DFT results

Task: estimate the DFT-PBEsol result for the (111) surface of ZrCd3 (Pm-3m) (15.0 Å film).
Answer: work function 3.9 eV

Q: What does r2SCAN+D3(BJ) give for a 2D form of rhombohedral InSb2Te4 (R-3m) (thickness of 2 layers)?
A: The work function is 4.6 eV.

Task: estimate the SOGGA result for the (100) surface of tetragonal SrMg2PtIn (I4mm) (10.9 Å thick).
Answer: work function 3.2 eV

Q: What does HISS give for the (11-20) surface of rhombohedral Ba2MgAu (R3m) (14.2 Å thick)?
A: The work function is 2.7 eV.

Q: What does DFT-HSE06 give for the (100) surface of Fe6Ga2Al (C2/m) (7.9 Å film) (remark: doubtful: the cells may differ in a second way, such as a distortion that only some of them made, so their differences needn't come from the stated change)?
A: The work function is 3.6 eV.

Task: estimate the DFT-HSE06 result for the (10-11) surface of BaCu4P2 (R-3m) (3.4 Å film).
Answer: work function 2.9 eV

Task: estimate the DFT-PBEsol result for the (110) surface of tetragonal Ti2Nb2CN3 (P4/mmm) (4.3 Å thick).
Answer: work function 3.1 eV

Q: What does DFT-HSE06 give for a (100) surface slab of W2RuNi (film thickness ca. 8 Å, Miller indices {110} in the underlying tetragonal lattice, Rh substitution at the outermost Ni positions)?
A: The work function is 4.8 eV.